Compound & Space group & System & Functional & Remark & Result & measured \\
\hline
cesium potassium carbide CsKC2 & Pnma & (010) slab, slab thickness = 11.7 Å & PET-OMat-S (machine-learned potential) & - & surface energy per unit area 0.23 J/m^2 & - \\
TaW7 & P4/mmm & - & SOGGA & - & average DOS within approximately ±0.4 eV of the Fermi level 0.398 states/eV per atom & - \\
Ga4Al3P4As3 & R3m & neutral As(Ga) center (site 3 of 4), supercell size: 42 atoms, reference: pure elements & LDA & doubtful: it includes the strain energy of another functional's geometry & E_f 2.22 eV & - \\
magnesium zinc nitride Mg2ZnN2 & C2/m & (100) slab, slab thickness = 9.3 Å & r2SCAN+D3(BJ)-ATM & - & surface energy per unit area 1.40 J/m^2 & - \\
Co (cobalt) & P6/mmm & (0001) slab, slab thickness = 10.4 Å & GGA-PBEsol & - & calculated band gap E_g 0.00 eV & bulk Co (P63/mmc): band gap = 0 eV (a metal, no gap) \\
zinc manganese niobium oxide Zn2MnNbO6 & P1 & - & r2SCANh & - & calculated band gap E_g 1.90 eV & - \\
(100)-oriented intermetallic Fe3RhPd2 surface & Cmmm & slab thickness = 5.7 Å & MACE-MPA-0 (machine-learned potential) & - & surface energy per unit area 1.76 J/m^2 & - \\
CaLaAgSe3 & P21/m & - & r2SCAN+SOC & doubtful & hole effective mass m_h* harmonically averaged over directions 0.920 mₑ & - \\
Ag2Sn & - & (100) film, about 7 Å thick, with Bi for the outermost Sn & HISS & doubtful & work function 4.35 eV & - \\
intermetallic BaCoGa4 & Pmma & neutral V(Ga) center (7-fold site), 24 atoms per supercell & optB88-vdW & - & average DOS within approximately ±0.4 eV of the Fermi level 0.567 states/eV per atom & - \\
In3Ga3As4Sb2 & Pm & neutral Ga-on-Sb antisite (next to 1 Ga and 3 In), 24-atom cell, from the pure elements & r²SCAN & doubtful & E_f 1.01 eV & - \\
(110)-oriented intermetallic Ta3NbMo2 surface & P4/mmm & slab thickness = 6.8 Å & GGA-PBEsol & - & surface energy per unit area 2.84 J/m^2 & - \\
intermetallic YScPt2 & P4/mmm & - & r²SCAN & - & average DOS within approximately ±0.4 eV of the Fermi level 0.534 states/eV per atom & - \\
AuAg & P-3m1 & neutral He interstitial, 36-atom cell, Au-rich & r²SCAN & - & E_f 3.01 eV & - \\
Ag2CdSiSe2Te2 & C2 & - & GGA-PBEsol & - & Voigt–Reuss–Hill shear modulus 14.91 GPa; Young's modulus (Voigt–Reuss–Hill average) 40.59 GPa; Hill-averaged Poisson ratio 0.361 & - \\
(001)-oriented Ni5GeAs2 surface & Immm & slab thickness = 16.8 Å & GGA-PBEsol & - & surface energy per unit area 1.23 J/m^2 & - \\
intermetallic MgLa2Al & Fm-3m & - & r²SCAN & - & ΔH_f -0.28 eV atom⁻¹ & - \\
intermetallic Pt6Ni2Al & - & (001)-cut slab, ~8 Å thick, indexed on the ordered crystal's axes & LDA & - & calculated band gap E_g 0.00 eV & - \\
KReO4 (potassium perrhenate) & C2/c & Sr(K) center, site fraction 1/4 & r²SCAN & - & largest atomic spin magnetic moment 0.280 Bohr magnetons & - \\
Mg2Ge2PSb2As & C2 & - & HSE06 & - & calculated band gap E_g 1.16 eV & - \\
titanium niobium aluminum carbide Ti3Nb2Al2C3 & R-3m & neutral V(Al) center, supercell size: 40 atoms, reference: pure elements & GGA-PBEsol & - & E_f 3.40 eV & - \\
SrCaSn & - & (110) film, about 11 Å thick & GGA-PBEsol & - & electron affinity (EA) 2.80 eV & - \\
calcium magnesium antimonide CaMgSb2 & Pmmn & (100) slab, slab thickness = 4.4 Å & vdW-DF-cx & doubtful: it includes the strain energy of another functional's geometry & surface energy per unit area 0.68 J/m^2 & - \\
intermetallic VHg2Ga & P4/mmm & - & PET-OMat-S (machine-learned potential) & - & elastic stiffness c44 28.82 GPa; Hill-averaged Poisson ratio 0.324; polycrystalline longitudinal sound velocity 2.749 km s⁻¹; v_t (polycrystal) 1.404 km s⁻¹; elastic-constant Debye temperature T_D 176.9 K & - \\
ZrTa2SiC4 & P3m1 & - & PET-OMat-S (machine-learned potential) & - & elastic stiffness c44 40.24 GPa; Hill-averaged Poisson ratio 0.348; polycrystalline longitudinal sound velocity 5.678 km s⁻¹; v_t (polycrystal) 2.739 km s⁻¹; elastic-constant Debye temperature T_D 381.6 K & - \\
AlGa2Si3P3 & Cm & - & r2SCAN+D4 & doubtful & electron effective mass 0.34 mₑ & - \\
barium platinum phosphide Ba4PtP & C2/c & - & HSE06 & - & average DOS within approximately ±0.4 eV of the Fermi level 0.674 states/eV per atom & - \\
Ba2CuAsO & P2_1/m & - & GGA-PBEsol & - & ΔH_f -1.44 eV atom⁻¹ & - \\
CoPS (cobalt phosphosulfide) & Pca2_1 & (100) slab, slab thickness = 5.3 Å & GGA-PBEsol & - & work function 4.63 eV & - \\
intermetallic PdFe2Cu2Ni2 & P-1 & - & r²SCAN & - & net spin moment 1.09 μB per atom & - \\
Ca2CdSbBr3 & P4/mmm & - & r²SCAN & - & mass per unit volume 4.140 g/cm^3; mean distance to the closest neighbouring atom 2.893 angstrom; a-axis lattice constant 6.237 angstrom; length of lattice vector c 5.712 angstrom; average distance between Ca and its 6 nearest neighbours 3.031 angstrom; average distance between Cd and its 6 nearest neighbours 3.031 angstrom & - \\
(100)-oriented intermetallic Fe7Ni3 surface & C2/m & slab thickness = 18.8 Å & GGA-PBEsol & - & average DOS within approximately ±0.2 eV of the Fermi level 1.189 states/eV per atom; spin polarization ratio near the Fermi energy -22.01 %; largest atomic spin magnetic moment 2.902 Bohr magnetons & - \\